First-principles data

When rhombohedral sodium ferrite (#166) (non-spin-polarized) is calculated with DFT (LDA), the a-axis lattice constant is 2.877 Å, the c is 15.01 Å, the volumetric mass density is 5.130 g/cc and the average nearest-neighbor distance is 2.002 Å. Measurements on NaFeO2 (F5_1 type, R-3m) find a = 3.03, c = 15.96 Å. Measurements on NaFeO2 (phase not stated) find a density of 4.05 g/cm³.
We ran DFT-PBEsol on orthorhombic Nb6W (#69) (-2.4% uniaxial strain parallel to [100]) and found that its a-axis lattice constant is 3.167 Å, its b-axis length is 4.602 Å, its c is 32.70 Å, its volumetric mass density is 10.33 g/cc, its average nearest-neighbor distance is 2.775 Å and its distance from tungsten to the closest atom in its first coordination shell is 2.751 Å.
We ran PBE+D3(BJ) on monoclinic Pt3NbS6Se2 (#10) (under 8 GPa pressure) and found that its a-axis lattice constant is 4.832 Å, its b-axis length is 3.494 Å, its c is 11.82 Å, its volumetric mass density is 8.562 g/cc, its average nearest-neighbor distance is 2.405 Å and its distance from platinum to the closest atom in its first coordination shell is 2.360 Å.
When NaLi2F3 (P2/m) is calculated with DFT-PBEsol, the a-axis lattice constant is 5.234 Å, the b-axis length is 3.008 Å, the c is 7.402 Å, the volumetric mass density is 2.675 g/cc, the average nearest-neighbor distance is 2.092 Å and the cell angle beta (conventional cell) is 90.13 °.
When tetragonal WSnO5 (#107) is calculated with DFT-PBE, the a-axis lattice constant is 5.342 Å, the c is 9.378 Å, the volumetric mass density is 4.746 g/cc and the average nearest-neighbor distance is 1.872 Å.
When orthorhombic NiPtCoFe (#47) is calculated with DFT-PBE, the a-axis lattice constant is 3.641 Å, the b-axis length is 3.656 Å, the c is 3.741 Å, the volumetric mass density is 12.29 g/cc, the average nearest-neighbor distance is 2.580 Å and the distance from platinum to the closest atom in its first coordination shell is 2.580 Å.
When monoclinic Ni3IrSi4 (#6) is calculated with DFT-PBE, the a-axis lattice constant is 5.261 Å, the b-axis length is 3.365 Å, the c is 5.823 Å, the volumetric mass density is 7.742 g/cc, the average nearest-neighbor distance is 2.323 Å and the cell angle beta (conventional cell) is 90.02 °.
We ran PBE+D3(BJ) on tetragonal tungsten trisulphide (#129) (under 3 GPa pressure) and found that its a-axis lattice constant is 6.259 Å, its c is 5.281 Å, its volumetric mass density is 4.495 g/cc, its average nearest-neighbor distance is 2.204 Å, its distance from tungsten to the closest atom in its first coordination shell is 2.118 Å and its largest W–ligand distance in the first coordination shell is 2.290 Å.